Computed values

- tetragonal Hf2Ni2InSb [I-42d, #122]: r2SCAN elastic modulus c11 259 GPa, elastic modulus c12 74.6 GPa, elastic modulus c13 75.4 GPa, elastic modulus c33 255 GPa, elastic modulus c44 77.3 GPa, elastic modulus c66 77.5 GPa
- monoclinic Na3Sr(CO3)(PO4) [P21, #4]: r2SCAN elastic modulus c46 -2.9 GPa
- cubic BiRhS [P213, #198]: r2SCAN elastic modulus c11 232 GPa, elastic modulus c12 63.3 GPa, elastic modulus c44 57.7 GPa
- monoclinic ordered Sn0.25Ge0.75Se [Pm, #6]: r²SCAN+rVV10 and r²SCAN elastic modulus c44 17.3 GPa, elastic modulus c55 19.0 GPa, elastic modulus c66 37.5 GPa, elastic modulus c15 -0.7 GPa, elastic modulus c25 0.5 GPa, elastic modulus c35 1.5 GPa
- ekanite (Ca2ThSi8O20): r2SCAN elastic modulus c11 210 GPa, elastic modulus c12 83.6 GPa, elastic modulus c13 90.2 GPa, elastic modulus c33 199 GPa, elastic modulus c44 53.2 GPa, elastic modulus c66 41.6 GPa
- orthorhombic SiO2 [C222, #21]: r2SCAN elastic modulus c44 10.4 GPa, elastic modulus c55 44.4 GPa, elastic modulus c66 17.4 GPa
- tetragonal Zn2SnSe4 [I-4, #82]: r²SCAN+rVV10 and r²SCAN elastic modulus c16 -0.4 GPa
- AgIn3P2Te2 [P-4m2]: r²SCAN+rVV10 and r²SCAN elastic modulus c11 91.4 GPa, elastic modulus c12 29.8 GPa, elastic modulus c13 47.0 GPa, elastic modulus c33 76.5 GPa, elastic modulus c44 23.1 GPa, elastic modulus c66 13.3 GPa
- orthorhombic ZnSiAsP [I212121, #24]: r2SCAN elastic modulus c44 70.6 GPa, elastic modulus c55 69.4 GPa, elastic modulus c66 67.7 GPa
- trigonal ordered MoSe1.5S0.5 [P3m1, #156]: r²SCAN+rVV10 and r²SCAN elastic modulus c11 197 GPa, elastic modulus c12 49.0 GPa, elastic modulus c13 11.4 GPa, elastic modulus c33 48.5 GPa, elastic modulus c44 15.5 GPa, elastic modulus c14 -0.1 GPa
- Zn4MnTe5 [Cm]: r²SCAN+rVV10 and PBEsol+U elastic modulus c11 88.2 GPa, elastic modulus c12 27.7 GPa, elastic modulus c13 35.2 GPa, elastic modulus c22 83.2 GPa, elastic modulus c23 37.6 GPa, elastic modulus c33 79.0 GPa
- tetragonal In2TeSe2 [I41md, #109]: r²SCAN+rVV10 and r²SCAN elastic modulus c11 38.9 GPa, elastic modulus c12 9.6 GPa, elastic modulus c13 9.1 GPa, elastic modulus c33 30.6 GPa, elastic modulus c44 12.8 GPa, elastic modulus c66 6.9 GPa
- orthorhombic YWN3 [Pmc21, #26]: r2SCAN elastic modulus c44 74.1 GPa, elastic modulus c55 91.3 GPa, elastic modulus c66 108 GPa
- monoclinic Ta12MoO33 [C2, #5]: r2SCAN elastic modulus c11 334 GPa, elastic modulus c12 129 GPa, elastic modulus c13 89.4 GPa, elastic modulus c22 374 GPa, elastic modulus c23 114 GPa, elastic modulus c33 345 GPa
- monoclinic ordered SnSe0.75S0.25 [Pm, #6]: r²SCAN+rVV10 and r²SCAN elastic modulus c11 35.4 GPa, elastic modulus c12 32.0 GPa, elastic modulus c13 17.7 GPa, elastic modulus c22 78.6 GPa, elastic modulus c23 13.8 GPa, elastic modulus c33 56.0 GPa
- monoclinic CaAlSiN3 [P21, #4]: r2SCAN elastic modulus c44 91.3 GPa, elastic modulus c55 72.3 GPa, elastic modulus c66 120 GPa, elastic modulus c15 6.4 GPa, elastic modulus c25 -4.3 GPa, elastic modulus c35 1.1 GPa
- monoclinic CuFeAlO4 [P21, #4]: r²SCAN+U and HSE06 elastic modulus c11 352 GPa, elastic modulus c12 161 GPa, elastic modulus c13 118 GPa, elastic modulus c22 211 GPa, elastic modulus c23 204 GPa, elastic modulus c33 306 GPa
- YTiO3 [Cc]: r²SCAN+U and HSE06 elastic modulus c46 -1.3 GPa
- orthorhombic Pb2Sb2O7 [Ima2, #46]: r2SCAN elastic modulus c11 214 GPa, elastic modulus c12 78.4 GPa, elastic modulus c13 102 GPa, elastic modulus c22 201 GPa, elastic modulus c23 63.7 GPa, elastic modulus c33 257 GPa
- La6MnGe2S14 [P3]: r²SCAN and PBEsol+U elastic modulus c11 106 GPa, elastic modulus c12 39.7 GPa, elastic modulus c13 47.2 GPa, elastic modulus c33 97.1 GPa, elastic modulus c44 37.6 GPa, elastic modulus c14 2.1 GPa
- monoclinic CuP3O9 [Cc, #9]: r²SCAN and HSE06 elastic modulus c44 50.6 GPa, elastic modulus c55 54.5 GPa, elastic modulus c66 65.0 GPa, elastic modulus c15 -15.0 GPa, elastic modulus c25 1.3 GPa, elastic modulus c35 -3.6 GPa
- hexagonal KCoP3O9 [P-6c2, #188]: r²SCAN+U and HSE06 elastic modulus c11 120 GPa, elastic modulus c12 41.5 GPa, elastic modulus c13 46.3 GPa, elastic modulus c33 109 GPa, elastic modulus c44 30.0 GPa
- orthorhombic ZnV3O8 [Iba2, #45]: r²SCAN+U and HSE06 elastic modulus c11 206 GPa, elastic modulus c12 103 GPa, elastic modulus c13 84.1 GPa, elastic modulus c22 194 GPa, elastic modulus c23 89.0 GPa, elastic modulus c33 158 GPa
- KPrSiSe4 [P21]: r²SCAN+rVV10 and r²SCAN elastic modulus c46 -0.4 GPa
- tetragonal Ag2(NH3)4SO4 [P-421c, #114]: r²SCAN+rVV10 and r²SCAN elastic modulus c11 40.7 GPa, elastic modulus c12 22.4 GPa, elastic modulus c13 26.3 GPa, elastic modulus c33 58.7 GPa, elastic modulus c44 10.2 GPa, elastic modulus c66 13.1 GPa; vs experiment: C11 = 34.09 GPa (single crystal, 293 K), C12 = 18.96 GPa (single crystal, 293 K), C13 = 18.3 GPa (single crystal, 293 K), C33 = 42.57 GPa (single crystal, 293 K), C44 = 7.9 GPa (single crystal, 293 K), C66 = 11.6 GPa (single crystal, 293 K)
- MnAl2Se2S2 [C2]: r²SCAN and HSE06 elastic modulus c44 34.1 GPa, elastic modulus c55 16.2 GPa, elastic modulus c66 33.8 GPa, elastic modulus c15 -2.5 GPa, elastic modulus c25 -0.3 GPa, elastic modulus c35 2.1 GPa
- orthorhombic ZrO2 [Pca21, #29]: r2SCAN elastic modulus c44 86.3 GPa, elastic modulus c55 84.3 GPa, elastic modulus c66 122 GPa
- Ca2ZnAsP [Cmc21]: r2SCAN elastic modulus c44 30.1 GPa, elastic modulus c55 45.1 GPa, elastic modulus c66 43.3 GPa
- Cu2InGaS4 [I-4]: r2SCAN elastic modulus c11 104 GPa, elastic modulus c12 64.9 GPa, elastic modulus c13 67.0 GPa, elastic modulus c33 107 GPa, elastic modulus c44 45.1 GPa, elastic modulus c66 44.5 GPa
- Al5O6(BO3) [Cmc21]: r2SCAN elastic modulus c44 84.3 GPa, elastic modulus c55 102 GPa, elastic modulus c66 81.7 GPa
- HgZnS2 [I-42d]: r2SCAN elastic modulus c11 88.3 GPa, elastic modulus c12 60.0 GPa, elastic modulus c13 58.9 GPa, elastic modulus c33 83.7 GPa, elastic modulus c44 33.8 GPa, elastic modulus c66 34.6 GPa
- AgGaGeO4 [I-4]: r2SCAN elastic modulus c11 111 GPa, elastic modulus c12 60.5 GPa, elastic modulus c13 65.9 GPa, elastic modulus c33 82.9 GPa, elastic modulus c44 25.0 GPa, elastic modulus c66 26.4 GPa